With LAK, we obtain for Si2GeSn (space group Cm) (remark: doubtful: it includes the strain energy of another functional's geometry) a ΔE_f of 0.16 eV/atom.
With SevenNet-l3i5 (machine-learned potential), we obtain for TaNbO5 (space group Cm) a ΔE_f of -2.69 eV/atom.
In the lab, TiO2 (TiO2 type) shows a formation enthalpy of -945 kJ/mol. Calculations on titanium(IV) oxide (space group Pnma) with DFT (PBEsol) yield a ΔE_f of -3.05 eV/atom.
In experiments on Nb2O5 (phase not stated), the formation enthalpy is -1900 kJ/mol (298 K). Calculations on R-diniobium pentoxide (space group C2/m) with RPBE (remark: doubtful: it includes the strain energy of another functional's geometry) yield a ΔE_f of -2.55 eV/atom.
With r2SCAN meta-GGA, we obtain for spinel cadmium indium oxide a ΔE_f of -1.70 eV/atom.
With TPSS, we obtain for TaVTe5Se3 (space group P1) (remark: doubtful: it includes the strain energy of another functional's geometry) a ΔE_f of -0.33 eV/atom.
Calculations on aluminum orthotantalate (space group Cmc21) with SevenNet-l3i5 (machine-learned potential) yield a ΔE_f of -2.70 eV/atom.
With DFT (PBE), we obtain for Co4Al3Fe (space group Im-3m) a ΔE_f of -0.46 eV/atom.
With SevenNet-0+D3(BJ) (machine-learned potential), we obtain for a sheet of TlGaSSe (space group P3m1) (1 layer) a ΔE_f of -0.32 eV/atom.
Calculations on tetragonal zircon bismuth vanadium tetraoxide with MS2 (remark: doubtful: it includes the strain energy of another functional's geometry) yield a ΔE_f of -2.04 eV/atom.
Calculations on Au2InSnSb2 (space group R3m) with DFT (PBE) yield a ΔE_f of -0.07 eV/atom.
Calculations on InGaNAs (space group P3m1) with DFT (PBEsol) yield a ΔE_f of -0.11 eV/atom.